First-principles data

1. stannite-type Ag₂ZnSnS₄: r2SCAN+rVV10 net magnetic moment 0.00 μB per atom
2. Ca2CoIrO6 (space group P21/c): r2SCAN net magnetic moment 0.00 μB per atom
3. Zr₅Sn₃B (space group P6₃/mcm): r2SCAN net magnetic moment 0.00 μB per atom
4. BaLaSn (space group I4/mmm): r2SCAN net magnetic moment 0.00 μB per atom
5. K₂PtSe₂ (space group Immm): r2SCAN+rVV10 net magnetic moment 0.00 μB per atom
6. K₂CuF₄ (space group Cmce): r2SCAN+U (remark: the magnetic order is undecided) net magnetic moment 0.14 μB per atom
7. BiSbTe₃ (space group P2₁/m): r2SCAN+rVV10 net magnetic moment 0.00 μB per atom
8. CrUO₄ (space group Pbcn): r2SCAN+U net magnetic moment 0.67 μB per atom
9. Ti₄Cd₃ (space group I4/mmm): r2SCAN (remark: the magnetic order is undecided) net magnetic moment 0.35 μB per atom
10. Mg₃UN₄ (space group I4/mmm): r2SCAN net magnetic moment 0.00 μB per atom
11. alpha-PtO₂ (space group P6₃mc): HSE06+D3 net magnetic moment 0.00 μB per atom
12. MgGa₂SiAs₄ (space group I4̄2m): HSE06 net magnetic moment 0.00 μB per atom
13. Na2Au (space group I4/mcm): r2SCAN net magnetic moment 0.00 μB per atom
14. zircon-type CeSiO₄: r2SCAN net magnetic moment 0.00 μB per atom
15. Ni₃Si (space group P6₃/mmc): r2SCAN net magnetic moment 0.00 μB per atom
16. Sc₂AgAl (space group Fm3̄m): r2SCAN net magnetic moment 0.00 μB per atom
17. PbGa2O4 (space group Ama2): r2SCAN+rVV10 net magnetic moment 0.00 μB per atom
18. ScNbGe (space group P4/nmm): PBEsol net magnetic moment 0.00 μB per atom
19. ordered GeTe₀.₅Se₀.₅ (space group R3̄m): r2SCAN net magnetic moment 0.00 μB per atom
20. CaPtSi₃ (space group I4mm): r2SCAN net magnetic moment 0.00 μB per atom
21. Sc₂OsZn (space group Fm3̄m): r2SCAN+rVV10 net magnetic moment 0.00 μB per atom
22. Ti₂TaC₂ (space group C2/c): r2SCAN net magnetic moment 0.00 μB per atom
23. CaPr₂Sn₂ (space group P4/mbm): r2SCAN (remark: 4f moments left out) net magnetic moment 0.00 μB per atom
24. wurtzite LiBr: r2SCAN+rVV10 net magnetic moment 0.00 μB per atom